Simulation summary

Task: estimate the LAK on r2SCAN geometries result for AlP (space group F-43m) doped with 3.8×10²⁰ cm⁻³ Ge occupying 1.56% of the P sublattice (ordered neutral dopants, r2SCAN lattice parameters of the pristine host, site symmetry 3m, spin-orbit coupling neglected) (remark: not checked against measurements; another form is close in energy, and other methods may prefer it; the valence band edge is ill-defined).
Answer: shift on doping of the lowest level into which the valence band edge splits (majority spin) -0.200 eV, spectral weight of the lowest level into which the valence band edge splits (majority spin) 8 %, shift on doping of the second-lowest level into which the valence band edge splits (majority spin) -0.123 eV, spectral weight of the second-lowest level into which the valence band edge splits (majority spin) 36 %, shift on doping of the third-lowest level into which the valence band edge splits (majority spin) 0.111 eV and spectral weight of the third-lowest level into which the valence band edge splits (majority spin) 25 %